| crystal | space group | theory | result |
|---|---|---|---|
| Ba$_7$Ge$_6$ | Pnma, orthorhombic | DFT (r2SCAN) | Ba 5d PDOS at E$_F$ (states/eV/Ba atom) 0.44; Ge 4s PDOS at E$_F$ (states/eV/Ge atom) 0.011; Ge 4p PDOS at E$_F$ (states/eV/Ge atom) 0.66 |
| Mg$_{14}$NbCu | P-6m2, hexagonal | DFT (r2SCAN) | smallest magnesium–magnesium separation d$_{min}$ 2.98 Å; distance between the nearest magnesium and copper atoms 2.99 Å; distance between the nearest magnesium and niobium atoms 3.05 Å |
| K$_2$NaAcBr$_6$ | P2$_1$/c, monoclinic | r²SCAN+rVV10 | potassium electric field gradient (V$_{zz}$) -0.91 ×10²¹ V/m²; EFG asymmetry (K) 0.70; absolute value of eQV_zz/h at the potassium nucleus 1.32 MHz; highest NQR transition frequency for K 0.712 MHz; sodium electric field gradient (V$_{zz}$) 0.151 ×10²¹ V/m²; EFG asymmetry (Na) 0.55 |
| Sm$_3$Tb(PO$_4$)$_4$ | Cm, monoclinic | r²SCAN shifted to the HSE06 gap | refractive index (589 nm, 41° from c) 1.72; refractive index for 589 nm light polarised parallel to the b-axis 1.72; n(589 nm) at 49° from the a axis 1.81 |